Calculated properties

* β-Al0.5Ga1.5O3/β-Al1.5In0.25Ga0.25O3 on β-Ga2O3(−201): a dielectric-dependent hybrid+SOC CBM of the second layer relative to the first layer 0.685 eV, calculated band gap of the first layer 5.41 eV, calculated band gap of the second layer 6.25 eV
* film of ZnSnAs₂(100) on Cu₂ZnGeTe₄(100): r²SCAN+rVV10 work of interfacial separation 1.53 J m-2, shortest film–substrate distance 2.35 angstrom, interface dipole Δ -0.0263 eV
* CaTe(100) with a ScAlN₂(010) [wurtzite (10-10)] overlayer: r²SCAN+rVV10 with HSE06 band edges VBM of the film relative to the substrate -1.09 eV, CBM of the film relative to the substrate 1.09 eV
* Amm2 La4O4Se3(100) on R-3m TlErS2(0001): r²SCAN+rVV10 with HSE06 band edges (remark: 4f levels left out) VBM of the film relative to the substrate -0.405 eV, CBM of the film relative to the substrate 0.0115 eV
* Au(111) on Al2SiO5(101) (andalusite structure): r²SCAN+rVV10 interface distance d_int 2.18 angstrom
* ZrSe₂/HfSSe heterobilayer: r²SCAN+rVV10 with HSE06 band edges (remark: this method failed a lab check: barrier for holes) VBM of the bottom layer relative to the top layer -0.218 eV
* film of Cu₂HgSiTe₄(110) on Cu₂O(110): r²SCAN+rVV10 shortest film–substrate distance 2.01 angstrom
* junction between AlSb and AlGaSb (Al content 75%) on a (110) AlSb substrate: HSE06+SOC CBM of the second layer relative to the first layer -0.0129 eV, VBM of the first layer relative to the second layer -0.127 eV, calculated band gap of the first layer 1.54 eV, calculated band gap of the second layer 1.40 eV
* film of TiRu(111) on bcc W(111), fit 3: r²SCAN+rVV10 work of interfacial separation 7.15 J m-2, shortest film–substrate distance 2.62 angstrom, work function difference (film minus the substrate) 0.0384 eV
* film of Ac(111) on NaLuS₂(0001), fit 2: r²SCAN+rVV10 shortest film–substrate distance 3.27 angstrom, interface dipole Δ 2.64 eV
* Cr(110) bonded to SrMoO₄(001): r²SCAN+rVV10 (remark: this method failed a lab check: a work of adhesion's change between two substrates) wetting angle θ 121 degrees
* film of Rh₃Al on ZrO₂: r²SCAN (remark: a learned potential made the glass) metal work function after separation from the dielectric 4.51 eV, work of separation W_sep without relaxation 2.10 J m-2
* WS₂/HfSSe heterobilayer: HSE06 with r²SCAN's spin-orbit shift calculated band gap of the bottom layer 1.41 eV, calculated band gap of the top layer 2.04 eV
* film of Co₂Al₉(001) on CuFeO₂(011̄2): r²SCAN+rVV10 shortest film–substrate distance 1.80 angstrom, interface dipole Δ -0.596 eV
* CuGaSe₂(110) with a Ga₂Se₃(010) overlayer: r²SCAN+rVV10 with HSE06 band edges VBM of the film relative to the substrate -0.675 eV, CBM of the film relative to the substrate 0.0173 eV
* BiTeBr/In2Se3-oct heterobilayer: HSE06 with r²SCAN's spin-orbit shift calculated band gap of the bottom layer 1.50 eV, calculated band gap of the top layer 1.41 eV